## sample 14 of the junction between amorphous Ti0.50(Si,Ge)0.50 and the underlying Si0.5Ge0.5 with one P atom in an interstice of the film (site 1, coordination shell of 1 Ti, 2 Ge and 4 Si)
r2SCAN (our DFT code, on VASP's structure) results
segregation energy E_seg from the bulk: 1.01 eV
electron barrier height shift: 0.0202 eV

## substitutional antimony dopant at the a-Ti0.50(Si,Ge)0.50-on-Si0.5Ge0.5 contact (wide sample 1, atomic layer 2, Si site 1, neighbouring atoms: 3 Ge and 1 Si)
HSE06 with spin–orbit coupling results
segregation energy E_seg from the bulk: -1.06 eV
electron barrier height shift: -0.196 eV

## Si-site Al at the junction of amorphous Ni0.50Si0.50 with Si (sample no. 3, layer 1, site no. 4, local environment: 1 Ni, 4 Si)
PET-MAD (a learned potential, unrelaxed) results
segregation energy E_seg from the bulk: -0.175 eV

## Si-site Ga at the junction of amorphous Ti0.33Si0.67 with Si (sample no. 4, layer 1, site no. 3, local environment: 1 Ti, 3 Si)
HSE06 with spin–orbit coupling results
segregation energy E_seg from the bulk: -1.20 eV
electron barrier height shift: 0.140 eV

## sample 1 of the contact of amorphous Ni0.50Si0.50 on silicon with Si replaced by C at plane 3, site 1 (4 Si neighbours)
r2SCAN (VASP, relaxed) results
segregation energy E_seg from the bulk: -0.0538 eV
electron barrier height shift: -0.012 eV
change in volume relative to the undoped structure: -13.8 Å3

## Ga substituting for Si in the amorphous Ti0.50(Si,Ge)0.50 film of a contact to Si0.5Ge0.5 (sample 4, site 8, 6 Ti and 2 Si neighbors)
r2SCAN (VASP, relaxed) results
segregation energy E_seg from the bulk: -0.246 eV
electron barrier height shift: 0.0115 eV
change in volume relative to the undoped structure: 1.11 Å3

## B for Ge in plane 5 (site 3, with 1 Ge and 3 Si as neighbours) at a contact of amorphous Ti0.33(Si,Ge)0.67 on Si0.5Ge0.5, sample 4
r2SCAN (VASP, relaxed) results
segregation energy E_seg from the bulk: -0.217 eV
electron barrier height shift: 0.970 eV
change in volume relative to the undoped structure: -12.8 Å3

## As for Si in plane 5 (site 3, with 4 Si as neighbours) at a contact of amorphous Ti0.50Si0.50 on Si, wide sample 2
r2SCAN (VASP, relaxed) results
segregation energy E_seg from the bulk: -0.141 eV
electron barrier height shift: -0.297 eV
change in volume relative to the undoped structure: -1.26 Å3

## selenium dopant replacing silicon at site 1 of plane 1, next to 3 Ti, 2 Ge and 1 Si atoms, at the interface between Si0.5Ge0.5 and amorphous Ti0.50(Si,Ge)0.50 (sample 2)
r2SCAN (VASP, relaxed) results
segregation energy E_seg from the bulk: -2.22 eV
electron barrier height shift: 0.183 eV
change in volume relative to the undoped structure: 3.25 Å3

## In substituting for Si in the amorphous Ti0.50(Si,Ge)0.50 film of a contact to Si0.5Ge0.5 (sample 4, site 8, 6 Ti and 2 Si neighbors)
PET-MAD (a learned potential, unrelaxed) results
segregation energy E_seg from the bulk: 0.883 eV

## sample 3 of the contact of amorphous Ti0.33Si0.67 on silicon with Si replaced by B at plane 3, site 2 (4 Si neighbours)
HSE06 with spin–orbit coupling (our DFT code) results
segregation energy E_seg from the bulk: -0.542 eV
electron barrier height shift: 0.809 eV

## sample 4 of the contact of amorphous Ni0.50Si0.50 on silicon with Si replaced by In at plane 5, site 1 (4 Si neighbours)
r2SCAN (VASP, relaxed, k points: 4, spin orbit: False) results
segregation energy E_seg from the bulk: -0.156 eV
electron barrier height shift: -0.0977 eV
change in volume relative to the undoped structure: 9.25 Å3